Simulation summary

crystal & symmetry & case & theory & calculated lowest direct bandgap [eV] \\
\hline
Y$_{3}$Sc$_{2}$InN$_{6}$ (1 0 0) & C2/m & 5.0 Å thick & HSE & 0.200 \\
Mg$_{2}$HgZn$_{2}$Se$_{5}$ (1 0 0) & I$\bar{4}$m2 & 4.1 Å thick & HSE & 2.685 \\
RaSnF₆ & R-3 & - & GGA-PBEsol & 5.155 \\
AgBi$_{2}$Se$_{3}$Cl (0 1 0) & P2$_{1}$/m & 10.2 Å thick & MS1 & 1.229 \\
KSnH & P2$_{1}$/m & - & GGA-PBEsol & 0.449 \\
Sc4GeTe4 & C2/m & (110) surface, 3.8 Å film & HSE & 1.036 \\
Ga$_{5}$N$_{2}$P$_{2}$As (1 0 0) & Imm2 & 7.3 Å thick & HSE & 1.127 \\
Al$_{2}$MoO$_{6}$ (1 0 0) & P4$_{2}$/mnm & 4.5 Å thick & HSE12s & 3.371 \\
Li$_{2}$S (11$\bar{2}$0) & P6$_{3}$/mmc & 5.8 Å thick & HSE06@PBE & 3.948 \\
In8Te2Se3S3 & Cm & sheet, 1 layer & MS1 & 1.521 \\
SiTe & Cmc2$_{1}$ & - & HISS+SOC & 1.363 \\
LiBaP (11$\bar{2}$0) & P6$_{3}$/mmc & 11.2 Å thick & HSE & 1.310 \\